cleavage of the In–O bond by HBr in water for the In(OH)2(H2O)-OIn(OH)2(H2O) cluster model of In2O3, 3 additional explicit water molecules, 1 M preassociated etchant, incoming ligand binds to the metal first / ωB97M-V/SMD//B3LYP-D4 (remark: this method missed its lab check; a structure keeps a stray imaginary mode; includes the metal's uptake of water; the metal may hold too few waters; forms with a further bridge, which can be much lower, were left out) / Eel(intermediate) − Eel(separated reactants) with the bond intact and a new non-H2O ligand on the metal -187.4 kJ/mol
hydrolytic cleavage of the silicon–oxygen bond of the low-k organosilicate model compound Si(CH3)2F-OSiH3 by H3O⁺ in aqueous acid, 3 extra explicit H2O, [etchant] = 1 M, associative pathway / ωB97M-V/SMD//B3LYP-D4 (remark: this method missed its lab check; a structure keeps a stray imaginary mode; probably too high, as the hydronium must stay beside the bond) / adduct-intermediate electronic energy measured from the reactants at infinite separation 24.9 kJ/mol / electronic energy of TS2 (Si-O bond cleavage) relative to the separated reactants 27.7 kJ/mol
reaction of SiH(SiH3)(OH)-SiH3 (a silicon cluster model) with H3O⁺ in water that hydrolyzes the Si–Si bond, 3 extra explicit H2O, [etchant] = 1 M, associative pathway / ωB97M-V/SMD//B3LYP-D4 (remark: this method missed its lab check; a structure keeps a stray imaginary mode; probably too high, as the hydronium must stay beside the bond) / adduct-intermediate electronic energy measured from the reactants at infinite separation -12.8 kJ/mol
aqueous cleavage of the Si-Si bond of SiH-Si at a corner of a ten-atom cage cut from silicon and capped with H, as on a (111) face (a cluster model of silicon) by HF, 3 extra explicit H2O, [etchant] = 1 M, associative pathway / ωB97M-V/SMD//B3LYP-D4 (remark: this method missed its lab check; a structure keeps a stray imaginary mode) / adduct-intermediate electronic energy measured from the reactants at infinite separation 32.2 kJ/mol